Computed values

ScRuAl (Cmcm) by r2SCAN → cell volume per atom 17 Å^3/atom
Be2GeSiN4 (I-4) by HSE06 → cell volume per atom 9 Å^3/atom